Within r²SCAN, half-Heusler HfIrAs is found to have a calculated VBM–CBM gap of 0.00 eV.
CaCu2O3 (space group C2/c) was studied in r²SCAN, where its calculated VBM–CBM gap equals 0.81 eV.
Ti2WO7 (space group P21) was studied in r2SCAN+rVV10, where its calculated VBM–CBM gap equals 2.17 eV.
Within r2SCAN+rVV10, CuSc2O3(TeO3) (space group Pca2_1) is found to have a calculated VBM–CBM gap of 1.48 eV.
Nb12Sb4H (space group P-4m2) was studied in r²SCAN, where its calculated VBM–CBM gap equals 0.00 eV.
Within HSE06, Ag4WO5 (space group Cmcm) is found to have a calculated VBM–CBM gap of 2.13 eV.
Within G0W0 with spin-orbit coupling, BeBrCl (space group Cmc2_1) is found to have a calculated VBM–CBM gap of 8.47 eV.
fergusonite LuNbO4 (space group C2/c) was studied in DD-r2SCANH with spin-orbit coupling, where its calculated VBM–CBM gap equals 6.01 eV.
Within r²SCAN, BaMnSc2S5 (space group Pnnm) is found to have a calculated VBM–CBM gap of 1.72 eV.
Within r2SCAN+rVV10, TiP3N6 (space group P1) is found to have a calculated VBM–CBM gap of 0.32 eV.
Within r²SCAN, Zn3WO5 (space group P3) is found to have a calculated VBM–CBM gap of 0.59 eV.
Be4Ga2Ge3SiN10 (space group C2) was studied in r2SCANh, where its calculated VBM–CBM gap equals 4.45 eV.
Within r²SCAN, Ba2CaMnSe4 (space group Pnma) is found to have a calculated VBM–CBM gap of 1.63 eV.
Within HSE06, Cd4Zn7CoMo12O48 (space group C2) is found to have a calculated VBM–CBM gap of 4.35 eV.
Within r²SCAN, Ba2Y2S5 (space group Pbam) is found to have a calculated VBM–CBM gap of 2.06 eV.
PbCu6O8 (space group Fm-3m) was studied in r²SCAN, where its calculated VBM–CBM gap equals 0.43 eV.